Calculated properties

| Compound | Case | Theory | Remark | Core-level Hf 4f7/2 binding energy (from the vacuum level of the adsorbate-free surface, calibrated to one measured line) [eV] |
|---|---|---|---|---|
| pristine monoclinic HfO2(001) | surface Hf atom (bonded to 5 O, and to O of the adsorbate; 0.9 Å below the adsorbate-free surface's top heavy atom) beside intact adsorbed hexafluoroacetylacetone (enol), adsorption density 0.95 nm⁻² | r²SCAN ΔSCF on r²SCAN+rVV10 geometries | its lab check passed, but had no case like this; the surface is metastable, as it has a lower form; its calibration, in a metal, may not carry over; at best metastable, as a reacted form is lower; a bond of the surface opens; less sure for a transition metal in a compound | 22.25 |